Simulation summary

With PBEsol, we obtain for ordered RbAu$_3$Sn$_{0.5}$Si$_{0.5}$ (R3m) (remark: doubtful: the cell and its end members may not have kept one structure) an energy relative to the composition-weighted average of RbAu$_3$Si and RbAu$_3$Sn in their R3m forms of -6.488 meV atom⁻¹.